Calculated properties

crystal	space group	case	functional	remark	result
NiCo₆In	P4/mmm, #123	on the lattice of NiCo6Al	GGA-PBEsol	-	density of electronic states g(E) within roughly 0.2 eV on either side of the Fermi level 1.363 states/eV per atom; near-EF spin polarization -70.38 %; maximum local spin moment 1.567 Bohr magnetons; magnetocrystalline anisotropy energy (positive for an easy axis) 0.028 meV per atom; magnetocrystalline anisotropy energy density (positive for an easy axis) 0.425 MJ/m³; μ_orb of the most magnetic element 0.067 Bohr magnetons
Nb₂PtCo₃	R3̄m, #166	+2% uniaxial strain along [1-100]	GGA-PBEsol	-	density of electronic states g(E) within roughly 0.2 eV on either side of the Fermi level 1.531 states/eV per atom; E(ε) − E(0) 5.200 meV per atom; longitudinal stress in uniaxial tension (+) or compression (−) 6.235 GPa
Zr₆CuBi₂	P6̄2m, #189	-	r²SCAN	-	density of electronic states g(E) within roughly 0.2 eV on either side of the Fermi level 0.730 states/eV per atom
MnNbSe₃	P2₁/m, #11	-	r2SCAN+rVV10	doubtful: this method may have relaxed the cell to another structure than the given one	density of electronic states g(E) within roughly 0.2 eV on either side of the Fermi level 0.539 states/eV per atom; maximum local spin moment 4.097 Bohr magnetons
MoN	Pnma, #62	-	HSE	-	density of electronic states g(E) within roughly 0.2 eV on either side of the Fermi level 0.249 states/eV per atom
ScMnNS	P4/mmm	-	r²SCAN	-	density of electronic states g(E) within roughly 0.2 eV on either side of the Fermi level 0.222 states/eV per atom; Fermi-surface average of vF 6.241 10⁵ m/s; near-EF spin polarization 13.06 %; maximum local spin moment 4.134 Bohr magnetons
Ba₂CuO₃	Immm, #71	+2.4% biaxial strain in the (001) plane	SCAN	-	density of electronic states g(E) within roughly 0.2 eV on either side of the Fermi level 0.115 states/eV per atom; E(ε) − E(0) 8.238 meV per atom; mean biaxial stress (tension positive) 3.417 GPa
CaAuIn₃	I4mm, #107	-	HSE	-	density of electronic states g(E) within roughly 0.2 eV on either side of the Fermi level 0.259 states/eV per atom
W₃Mo₄	Fmm2, #42	-1.6% uniaxial strain along [001]	GGA-PBEsol	-	density of electronic states g(E) within roughly 0.2 eV on either side of the Fermi level 0.570 states/eV per atom; E(ε) − E(0) 4.340 meV per atom; longitudinal stress in uniaxial tension (+) or compression (−) -5.505 GPa
LaYAl₂	Amm2, #38	-	vdW-DF-cx	-	density of electronic states g(E) within roughly 0.2 eV on either side of the Fermi level 1.038 states/eV per atom; Fermi-surface average of vF 2.798 10⁵ m/s
TiNi₂Si₆	Immm, #71	+1% biaxial strain in the (010) plane	r²SCAN	-	density of electronic states g(E) within roughly 0.2 eV on either side of the Fermi level 0.427 states/eV per atom; E(ε) − E(0) 1.561 meV per atom; mean biaxial stress (tension positive) 1.739 GPa
SrPdCu₄	P6̄m2, #187	+0.75% biaxial strain in the (0001) plane	N12	doubtful: the k-mesh, or the interpolation on it, may be too coarse	density of electronic states g(E) within roughly 0.2 eV on either side of the Fermi level 0.304 states/eV per atom